Calculated properties

Q: What does r²SCAN-D4/SMD//B3LYP-D4 give for the aqueous cleavage of the B-O bond of [B(OH)2F-OSiH3]⁻ (a cluster model of borosilicate glass) by acid hydrolysis with H3O⁺ (3 additional explicit water molecules, 1 M etchant, dissociative pathway) (remark: this method missed its lab check; the change with temperature is unreliable)?
A: The log10(k_Eyring/s⁻¹) per bond at 80 °C with 1 mol/L etchant is 7.6 and the log10(k_Eyring/s⁻¹) per bond at 160 °C with 1 mol/L etchant is 7.5.

Task: estimate the DLPNO-CCSD(T)/CBS//B3LYP-D4 plus ωB97M-V/SMD solvation result for Ge-Si bond oxidation in an aqueous medium with HO2⁻ as the oxidant (SiGe represented by a GeH2(SiH3)-SiH3 cluster) (1 further explicit water, etchant at 1 mol/L, multistep oxidation) (remark: this method missed its lab check; the change with temperature is unreliable; with so few waters the separated reactants lie too high, so the etchant seems too reactive; ωB97M-V's barriers for Ge and SiGe are far above those from measured etch rates).
Answer: log10(k_Eyring/s⁻¹) per bond at 80 °C with 1 mol/L etchant 7.0

Task: estimate the PBE0-D3(BJ)/SMD//B3LYP-D4 result for F⁻-induced Si–O bond scission in the SiO2 model cluster Si(OH)3-OSi(OH)3 in water (1 further explicit water, etchant at 1 mol/L, associative path) (remark: this method missed its lab check; the change with temperature is unreliable; with so few waters the separated reactants lie too high, so the etchant seems too reactive).
Answer: log10(k_Eyring/s⁻¹) per bond at 80 °C with 1 mol/L etchant 5.1

Q: What does LC-ωPBE-D3(BJ)/SMD//B3LYP-D4 give for the wet-etch step in which aqueous HCl breaks the Si-H bond of Si(OSiH3)3-H (cluster model for native oxide on silicon) (3 additional explicit water molecules, 1 M preassociated etchant, direct pathway without adduct formation) (remark: this method missed its lab check; the change with temperature is unreliable)?
A: The log10 of the per-bond transition state theory rate in s⁻¹ at 80 °C with 1 M preformed etchant complex is -7.9.

Q: What does r²SCAN-D4/SMD//B3LYP-D4 give for the aqueous cleavage of the Si-N bond of Si(OH)3-NHSi(CH3)3 (a cluster model of SiCN) by F⁻ (3 further explicit waters, etchant at 1 mol/L, associative path) (remark: this method missed its lab check; the change with temperature is unreliable; ωB97M-V's Si-N barriers are far below those from measured etch rates)?
A: The log10(k_Eyring/s⁻¹) per bond at 80 °C with 1 mol/L etchant is 3.0.

Task: estimate the PBE0-D3(BJ)/SMD//B3LYP-D4 result for the aqueous cleavage of the Si-Si bond of SiH(NH2)2-SiH3 (a cluster model of silicon-rich nitride) by HF2⁻ (with 3 extra explicit water molecules and 1 M etchant, via an associative route) (remark: this method missed its lab check; the change with temperature is unreliable; probably overstates the barrier, as another protonated group would leave first).
Answer: log10(k_Eyring/s⁻¹) per bond at 80 °C with 1 mol/L etchant 2.9

Q: What does r²SCAN-D4/SMD//B3LYP-D4 give for the aqueous cleavage of the Ge-O bond of Ge(GeH3)3-OH (a cluster model of germanium) by HF with H3O⁺ (associative mechanism, 3 additional explicit waters, preformed etchant complex at 1 mol/L) (remark: this method missed its lab check; the change with temperature is unreliable)?
A: The log10 of the per-bond transition state theory rate in s⁻¹ at 80 °C with 1 M preformed etchant complex is 8.4.

Task: estimate the DLPNO-CCSD(T)/CBS//B3LYP-D4 plus ωB97M-V/SMD solvation result for wet-chemical oxidation of the Ge-H bond in GeH3-H with an aqueous H2O2 solution (concerted oxidation with 3 additional explicit waters, etchant concentration 1 mol L⁻¹) (remark: this method missed its lab check; the change with temperature is unreliable; B3LYP-D4 and ωB97M-V disagree, so the saddle may be misplaced; ωB97M-V's barriers for Ge and SiGe are far above those from measured etch rates).
Answer: log10(k_Eyring/s⁻¹) per bond at 80 °C with 1 mol/L etchant -8.8

Q: What does LC-ωPBE-D3(BJ)/SMD//B3LYP-D4 give for the breaking of the Ti-O bond in a cluster model of TiO2, Ti(OH)3-OTi(OH)3, by HF with H3O⁺ participation in the aqueous phase (pathway with the new ligand coordinating to the metal first, 3 additional explicit waters, preformed etchant complex at 1 mol/L) (remark: this method missed its lab check; the change with temperature is unreliable; the metal has fewer neighbors than in many solids, so may react far more easily than its film; the metal may hold too few waters; ωB97M-V's barriers on metals are below measured ones; forms with a further bridge, which can be much lower, were left out)?
A: The log10 of the per-bond transition state theory rate in s⁻¹ at 80 °C with 1 M preformed etchant complex is 5.7.

Q: What does LC-ωPBE-D3(BJ)/SMD//B3LYP-D4 give for the aqueous oxidation of the Ge-Ge bond of GeH(GeH3)(OH)-GeH3 (a cluster model of germanium) by HO2⁻ (3 further explicit waters, etchant at 1 mol/L, one-step oxidation) (remark: this method missed its lab check; the change with temperature is unreliable; ωB97M-V's barriers for Ge and SiGe are far above those from measured etch rates)?
A: The log10(k_Eyring/s⁻¹) per bond at 80 °C with 1 mol/L etchant is -4.9.

Task: estimate the LC-ωPBE-D3(BJ)/SMD//B3LYP-D4 result for bond-breaking attack by aqueous F⁻ on the Si–O bond of the Ga-silicate model cluster Si(OH)3–OGa(OH)2(H2O) (with 3 extra explicit water molecules and 1 M etchant, via an associative route) (remark: this method missed its lab check; the change with temperature is unreliable; a lower path may exist; the metal has fewer neighbors than in many solids, so may react far more easily than its film; the metal may hold too few waters; forms with a further bridge, which can be much lower, were left out).
Answer: log10(k_Eyring/s⁻¹) per bond at 80 °C with 1 mol/L etchant 2.1

Q: What does DLPNO-CCSD(T)/CBS//B3LYP-D4 plus ωB97M-V/SMD solvation give for the aqueous cleavage of the Si-Si bond of Si(OH)3-SiH2OH (a cluster model of silicon) by HF2⁻ (3 further explicit waters, etchant at 1 mol/L, associative path) (remark: this method missed its lab check; the change with temperature is unreliable)?
A: The log10(k_Eyring/s⁻¹) per bond at 80 °C with 1 mol/L etchant is 0.7.